{"compound": "tetragonal europium(III) oxyiodide", "space_group": "P4/nmm, No. 129", "method": "r²SCAN+rVV10", "elastic constant (C11) [GPa]": 101, "elastic constant (C12) [GPa]": 41.7, "elastic constant (C13) [GPa]": 15.2, "elastic constant (C33) [GPa]": 26.5, "elastic constant (C44) [GPa]": 12.1, "elastic constant (C66) [GPa]": 36.7}
{"compound": "orthorhombic LaPtSi2", "space_group": "Cmcm, No. 63", "method": "r2SCAN", "elastic constant (C44) [GPa]": 73.0, "elastic constant (C55) [GPa]": 58.2, "elastic constant (C66) [GPa]": 72.8}
{"compound": "orthorhombic phosphorus dioxide fluoride", "space_group": "P212121, No. 19", "method": "r²SCAN+rVV10", "elastic constant (C11) [GPa]": 91.8, "elastic constant (C12) [GPa]": 24.4, "elastic constant (C13) [GPa]": 24.9, "elastic constant (C22) [GPa]": 30.4, "elastic constant (C23) [GPa]": 6.2, "elastic constant (C33) [GPa]": 44.2}
{"compound": "triclinic RuP3O9", "space_group": "P-1, No. 2", "method": "r2SCAN", "elastic constant (C44) [GPa]": 55.3, "elastic constant (C55) [GPa]": 48.7, "elastic constant (C66) [GPa]": 19.2, "elastic constant (C14) [GPa]": -14.7, "elastic constant (C15) [GPa]": -5.4, "elastic constant (C16) [GPa]": -1.6}